At the GGA-PBEsol level, TiMo4Al3 (I4/mmm) (remark: doubtful: the cell is unstable against strain in DFT) shows a second-order elastic constant C11 of 189.0 GPa, a second-order elastic constant C12 of 266.4 GPa, a second-order elastic constant C13 of 124.8 GPa, a second-order elastic constant C33 of 296.2 GPa and a second-order elastic constant C44 of 81.56 GPa. At the HSE level, rock salt GaAs (Fm3̄m) (remark: doubtful: it includes the strain energy of another functional's geometry) shows an enthalpy of formation of -0.05 eV/atom. In the lab, GaAs (F-43m) shows a formation enthalpy of -71 kJ/mol (298 K).